Within HISS, interstitial H near the interface of amorphous Al2O3 on amorphous InGaZnO4 (1.7 Å into the amorphous InGaZnO4 from interface 1, bonded to 1 O at charge +1, bonded to 1 Ga + 1 In at charge -1) (remark: one site in one model; one charge is only metastable; the glass itself may hold the carrier; its depth differs with its charge; the same calculation in HSE06 missed its lab check) is found to have an E(+1/-1) − EV, with EV of amorphous InGaZnO4 of 4.38 eV. V_O defect in the interface region of a-SiO2 on a-InGaZnO4, interface model 2 (0.5 Å into the amorphous InGaZnO4 from interface 1, at a site bonded to 1 In + 1 Si + 1 Zn) was studied in TASK (remark: one site in one model; a metastable level in HSE06; the glass itself may hold the carrier; includes a wider rearrangement of the stack; not converged with the cell's size; a lower structure may be missing; the same calculation in HSE06 missed its lab check), where its E(+2/+1) − EV, with EV of amorphous InGaZnO4 equals 2.25 eV.